Compound	Symmetry	Method	Result
Bi3Se4Br	C2/m	r2SCAN+rVV10	stiffness coefficient c44 9.6 GPa; stiffness coefficient c55 15.7 GPa; stiffness coefficient c66 17.3 GPa; stiffness coefficient c15 -6.6 GPa; stiffness coefficient c25 -1.6 GPa; stiffness coefficient c35 -3.5 GPa
orthorhombic Al1 Ca2 Pt2	Immm	DFT-r2SCAN	stiffness coefficient c44 25.2 GPa; stiffness coefficient c55 33.1 GPa; stiffness coefficient c66 53.6 GPa
K2Na3P3O10	C2/c	DFT-r2SCAN	stiffness coefficient c46 -1.6 GPa
Bi6Ti3MoO18	P1	DFT-r2SCAN	stiffness coefficient c11 179 GPa; stiffness coefficient c12 9.7 GPa; stiffness coefficient c13 58.0 GPa; stiffness coefficient c22 146 GPa; stiffness coefficient c23 42.3 GPa; stiffness coefficient c33 106 GPa
cubic Fe1 Ge1 Ru1 Ti1	F-43m	DFT-r2SCAN	stiffness coefficient c11 414 GPa; stiffness coefficient c12 149 GPa; stiffness coefficient c44 127 GPa
tetragonal Sc1 Si4 Ti1 Zr4	P4/m	DFT-r2SCAN	stiffness coefficient c16 -5.4 GPa
monoclinic CsMgCl3·6H2O	C2/c	DFT-r2SCAN	stiffness coefficient c44 8.2 GPa; stiffness coefficient c55 6.8 GPa; stiffness coefficient c66 10.3 GPa; stiffness coefficient c15 0.4 GPa; stiffness coefficient c25 -0.1 GPa; stiffness coefficient c35 -1.0 GPa
tetragonal Ga1 Mg4 Pt5	P4/mmm	DFT-r2SCAN	stiffness coefficient c11 217 GPa; stiffness coefficient c12 96.7 GPa; stiffness coefficient c13 124 GPa; stiffness coefficient c33 180 GPa; stiffness coefficient c44 80.8 GPa; stiffness coefficient c66 63.7 GPa
orthorhombic Mo1 Ti6 Zn5	Cmmm	DFT-r2SCAN	stiffness coefficient c44 95.1 GPa; stiffness coefficient c55 92.6 GPa; stiffness coefficient c66 15.6 GPa
RhGeS	P21	DFT-r2SCAN	stiffness coefficient c44 76.0 GPa; stiffness coefficient c55 77.9 GPa; stiffness coefficient c66 89.4 GPa; stiffness coefficient c15 12.6 GPa; stiffness coefficient c25 -17.2 GPa; stiffness coefficient c35 -25.3 GPa
monoclinic O8 Sn3 Zn2	C2/m	DFT-r2SCAN	stiffness coefficient c44 75.5 GPa; stiffness coefficient c55 48.3 GPa; stiffness coefficient c66 47.4 GPa; stiffness coefficient c15 -7.4 GPa; stiffness coefficient c25 -25.7 GPa; stiffness coefficient c35 -36.5 GPa
hexagonal In1 Zr2	P6_3/mmc	DFT-r2SCAN	stiffness coefficient c11 177 GPa; stiffness coefficient c12 95.9 GPa; stiffness coefficient c13 48.6 GPa; stiffness coefficient c33 200 GPa; stiffness coefficient c44 49.7 GPa
orthorhombic In1 Nb2 Pd1	Pmma	DFT-r2SCAN	stiffness coefficient c11 238 GPa; stiffness coefficient c12 143 GPa; stiffness coefficient c13 91.4 GPa; stiffness coefficient c22 210 GPa; stiffness coefficient c23 115 GPa; stiffness coefficient c33 235 GPa
monoclinic Gd1 Mo1 O5	P2_1/c	DFT-r2SCAN	stiffness coefficient c44 20.3 GPa; stiffness coefficient c55 37.2 GPa; stiffness coefficient c66 30.0 GPa; stiffness coefficient c15 -7.8 GPa; stiffness coefficient c25 -10.7 GPa; stiffness coefficient c35 -29.8 GPa
tetragonal Cu1 Ir4 P3 Y2	P-4m2	DFT-r2SCAN	stiffness coefficient c11 283 GPa; stiffness coefficient c12 157 GPa; stiffness coefficient c13 158 GPa; stiffness coefficient c33 309 GPa; stiffness coefficient c44 67.5 GPa; stiffness coefficient c66 94.0 GPa
rhombohedral Hf2 Ni3 Sn2	R3m	DFT-r2SCAN	stiffness coefficient c11 238 GPa; stiffness coefficient c12 121 GPa; stiffness coefficient c13 98.7 GPa; stiffness coefficient c33 235 GPa; stiffness coefficient c44 56.6 GPa; stiffness coefficient c14 -20.7 GPa